First-principles data

Within GGA-PBEsol, Pd$_3$NiAu$_2$ intermetallic in P4/mmm (remark: doubtful) is found to have an elastic constant C11 of 262.8 GPa.
barium uranium copper oxide (Ba$_2$UCuO$_6$) in I4/m was studied in GGA-PBEsol (remark: doubtful: the cell is unstable against strain in DFT), where its elastic constant C11 equals 197.8 GPa, its elastic constant C12 equals 92.79 GPa, its elastic constant C13 equals 81.82 GPa, its elastic constant C33 equals 108.8 GPa and its elastic constant C44 equals -17.48 GPa.